DFT results

hydroxylated α-cristobalite SiO2(101) with 4.9 single silanols per nm², reaction O-SiMe2(NMe2)* + H2 → O-SiHMe2* + HNMe2 (co-reactant's ligand exchange; following O-H* + SiMe2(NMe2)2 → O-SiMe2(NMe2)* + HNMe2; the grafted Si is bonded to one O of the surface), lateral cell area of 1.63 nm²
functional: ωB97M-V//r2SCAN+rVV10 with a CCSD(T) cluster correction
remark: r2SCAN+rVV10 missed its lab check on barriers
activation barrier relative to the adsorbed state: 2.24 eV
TS energy vs. separated reactants: 2.16 eV
Eb,rev referenced to the adsorbed products: 1.48 eV

Ge(100)-(2×1), with one H on each dimer atom, etch step (*Ge)2(*GeH)GeF + HF(g) + NH3(g) → (*Ge)2GeF2 + *GeH2 + NH3(g) (HF breaking the Ge-Ge dimer bond, with NH3 as the proton's relay), 1.28 nm² cell
functional: HSE06-D3(BJ)//r2SCAN+rVV10
remark: r2SCAN+rVV10 missed its lab check on barriers
activation barrier relative to the adsorbed reactants: 0.77 eV
ETS (relative to separated reactants): -0.23 eV
reverse activation barrier with respect to the adsorbed final state: 0.53 eV
overall activation barrier including desorption (largest uphill energy difference from any state to a later one): 0.78 eV

bare W(110), reaction C2H3O2* + H2O → AcOH + OH* at a full inhibitor layer of acetic acid (bound by AcOH → C2H3O2* + ½ H2; 7.4 per nm²), 1.48 nm² cell
functional: optB88-vdW//r2SCAN+rVV10
remark: r2SCAN+rVV10 missed its lab check on layers' densities and losses; a higher saddle may lie on the way; an unconfirmed saddle
activation energy from the adsorbed state: 2.35 eV
apparent activation energy relative to the separated reactants: 2.13 eV

otherwise hydrogen-terminated Si(110) surface, reaction SiH2CH3* → SiH* + CH4(g) (elimination from an adsorbed fragment; the group's CH3 leaves with one of its own H atoms) at two bonded surface atoms (Si-SiH2CH3 and Si-H), lateral cell area of 1.25 nm²
functional: RPBE//r2SCAN+rVV10
remark: not checked against measurements
activation barrier from the start of the path: 2.62 eV
Eb,rev referenced to the adsorbed products: 1.07 eV

a-Si3N4 with 4.3 NH2/nm² and 4.3 NH/nm², etch step (*N)3Si(NH2) + HF(g) → (*N)2SiF(NH2) + *NH (HF breaking the Si-N back bond), four-coordinate Si site, Si-N = 1.72/1.75/1.77/1.77 Å in the initial state, 1.77 Å bond dissociates, 1.16 nm² periodic cell
functional: r2SCAN+rVV10
remark: this method missed its lab check on barriers; a higher saddle may lie on the way; its edge-sharing tetrahedra may be unusually reactive; one patch of a glass that a learned potential made; one site of one small amorphous model; the saddle covers only a later part of the step; the surface is metastable, as it has a lower form
activation barrier relative to the adsorbed reactants: 1.91 eV
ETS (relative to separated reactants): 0.90 eV

clean Si(001)-2x1, reaction SiH2Cl2(g) → SiHCl2* + H* (dissociative adsorption) at neighbouring atoms of two dimers in one row (bare Ge and bare Ge), lateral cell area of 2.36 nm²
functional: HSE06-D3(BJ)//r2SCAN+rVV10
remark: r2SCAN+rVV10 missed its lab check on barriers; a state with two lone dangling bonds may have a lower, spin-polarized form
activation barrier relative to the adsorbed state: 0.52 eV
TS energy vs. separated reactants: -0.08 eV
activation energy for the back reaction: 1.69 eV
energetic span of the reaction path (largest rise from any state to a later one): 0.52 eV

pristine amorphous HfO2 surface, etch step CH3F(g) → CH3 (on 1 O) + F (on 1 Hf) (CH3F breaking its C-F bond), A = 1.19 nm² per surface cell
functional: ωB97M-V//r2SCAN+rVV10
remark: not checked against measurements; one patch of a glass that a learned potential made
activation barrier relative to the adsorbed state: 1.13 eV
ETS relative to the separated reactants: 0.05 eV
energy barrier for the back reaction: 2.01 eV

hydroxylated monoclinic ZrO2(-111), with 4.5 bridging OH per nm², carrying the product of O-H* + RuCp2 → O-Ru(C5H5)* + CpH, reaction Ru(C5H5)* + H2 → RuH(C5H5)* + H* (with that H on an atom that held the fragment), 1.33 nm² cell
functional: optB88-vdW//r2SCAN+rVV10
remark: not checked against measurements; a lower path may exist; the precursor's own reaction is doubtful
activation energy from the adsorbed state: 0.97 eV
apparent activation energy relative to the separated reactants: 0.90 eV

pristine (110) surface of RuO2, reaction aniline → C6H6N* + H* (by C-H scission), slab cell with a surface area of 1.18 nm²
functional: r2SCAN+rVV10
remark: this method missed its lab check on barriers; r2SCAN+rVV10's magnetism here may be an artefact
activation energy from the adsorbed state: 0.70 eV
apparent activation energy relative to the separated reactants: -1.80 eV

bare Cu(111), reaction C5H9O2* + H2O → tBuCOOH + OH* at a full inhibitor layer of pivalic acid (bound by tBuCOOH → C5H9O2* + ½ H2; 3.4 per nm²), 1.48 nm² cell
functional: RPBE//r2SCAN+rVV10
remark: r2SCAN+rVV10 missed its lab check on layers' densities and losses; a higher saddle may lie on the way
activation energy from the adsorbed state: 0.73 eV
apparent activation energy relative to the separated reactants: 0.52 eV

H-containing amorphous SiOCN (11 at.% H, simulated as Si40O40N18C10H14), reaction Si-O + NH3 → Si-NH2 + H-O of one molecule with one Si-O bond, via the lowest-energy TS located among the bonds studied
functional: rev-vdW-DF2 on r2SCAN+rVV10 geometries
remark: barely checked against measurements; the glass is a bond-switching model; probably about 0.2 eV too low, to judge by coupled cluster on molecules
energy barrier relative to the most stable pre-reaction complex at the bond: 0.80 eV

hydrogen-covered GaN(0001), reaction InCH3(g) + H* → InH(CH3)* (insertion in a surface bond) at a surface Ga atom, three out of four top-layer atoms carry H, 1.05 nm² simulation cell
functional: RPBE//r2SCAN+rVV10
remark: not checked against measurements
activation barrier relative to the adsorbed state: 1.55 eV
TS energy vs. separated reactants: 0.16 eV